Simulation summary

Formula & Space group & Functional & Volume per atom [Å3/atom] \\
\hline
Pt3Ge & P63/mmc & PBEsol & 15.0 \\
Au3Te6BrCl2 & P1, triclinic & HSE06 & 29.9 \\
CdHgSeTe & Pmm2 & Stillinger-Weber (force field) & 30.8 \\
Ni2RuTaO6 & R3, rhombohedral & PET-OMat-S (machine-learned potential) & 10.9 \\